Computed values

Compound	Space group	Case	Functional	Remark	Result
Ni2RhNb	Pmmn	-	SevenNet-l3i5 (machine-learned potential)	-	lowest optical phonon at the zone centre (negative if imaginary) 101.0 cm⁻¹
Tl2SeSO4F2	Pm	-	DFT-HSE06	-	energy of formation -1.28 eV per atom
SnGa2ZnN4	I-4	neutral antisite Zn on the Sn sublattice, cell size N_atoms = 40	DFT-PBEsol	doubtful: the moment doesn't fit the electron count, so bands are partly filled on this k-mesh	net spin moment of the cell 0.981 μB; largest spin moment on one atom 0.108 μB
Nb2Cu3O8	P-1	substitutional Zn impurity at the Nb site, 1 in every 4 substituted	vdW-DF2	not the ground state	net spin moment of the cell 2.999 μB; largest spin moment on one atom 0.571 μB
Ga3CuBa (100)	I4mm	4.4-Å-thick slab	DFT-PBEsol	-	surface energy 0.90 J/m²
SnLiCsCl6	P312	-	DFT-PBEsol	-	static permittivity 6.3
Hf4Cu4Ge2Si2Bi3Sb	Fmm2	-	LDA+SOC	doubtful: it includes the strain energy of another functional's geometry	energy of mixing from Hf2Cu2GeSiSb2 and Hf2Cu2GeSiBi2 in the P-4m2 structure 1.871 meV/atom
Fe4VTi3 (110)	P4/mmm	8.2-Å-thick slab	DFT-r2SCAN	doubtful: it includes the strain energy of another functional's geometry	surface energy 2.51 J/m²
BiCuO3	-	slab model of the (001) surface, roughly 13 angstroms thick, using the ordered phase's crystallographic axes	HSEsol+SOC	-	calculated band gap 1.70 eV
GaI2	C2	neutral missing I atom (site 2 of 2), cell size N_atoms = 48	DFT-r2SCAN	-	net spin moment of the cell 1 μB; largest spin moment on one atom 0.291 μB
Co2Fe8Si	C2/m	-	DFT-r2SCAN	-	shortest distance between two atoms 2.432 Å
V2Sc2O7 (010)	C2/m	8.9-Å-thick slab	DFT-PBEsol	-	largest spin moment on one atom 0.748 μB
stannite ZnCu2GeS4	-	substitutional Ga impurity at the Ge site, 1 in every 5 substituted	DFT-PBEsol	-	substitution energy -0.74 eV
LaRuCoB2	I-4m2	neutral B vacancy, 25-atom cell, from the pure elements	DFT-HSE06	doubtful: it includes the strain energy of another functional's geometry	defect formation energy 3.07 eV
Ag3Pt (100)	I4/mmm	4.0-Å-thick slab	DFT-PBEsol	-	work function 4.82 eV
In2Cu2Ni2TiHf	P-4m2	neutral antisite Ti on the Hf sublattice, 32-atom supercell, referenced to the pure elements	DFT-HSE06	doubtful: it includes the strain energy of another functional's geometry	defect formation energy 0.30 eV
AlCoGe (100)	P4/nmm	5.8-Å-thick slab	DFT-PBEsol	-	work function 4.80 eV
Cu3Co3Pt2	C222	-	EAM (force field)	-	volume 11.9 Å³ per atom
V2Mo2S3Te5	P3m1	substitutional Sb impurity at the Mo site (site 1 of 2), 1 in every 6 substituted	r²SCAN+rVV10	-	density of states within about 0.4 eV of the Fermi level 0.350 states/eV per atom; spin polarisation near the Fermi level 17.19 %; net spin moment of the cell 6.386 μB; largest spin moment on one atom 1.310 μB
BiPdCa (110)	F-43m	9.5-Å-thick slab	DFT-r2SCAN	-	mean distance to the nearest neighbour 2.803 Å; distance between the film's outermost nuclei 7.181 Å; shortest distance between two atoms 2.780 Å
ZnHgCd2S4	P-4m2	neutral antisite Zn on the Hg sublattice, 32-atom supercell, referenced to the pure elements	DFT-r2SCAN	-	defect formation energy -1.51 eV
Ru3V2	I4/mmm	-	DFT-r2SCAN	-	lattice constant a 2.984 Å; lattice constant c 15.25 Å
InSc3O2	Pmmn	neutral Sc self-interstitial, cell size N_atoms = 24	HISS+SOC	-	density of states within about 0.4 eV of the Fermi level 0.394 states/eV per atom
LaNiSiN	P4/nmm	neutral La vacancy, 32-atom cell, from the pure elements	vdW-DF2	doubtful: it includes the strain energy of another functional's geometry	defect formation energy 3.62 eV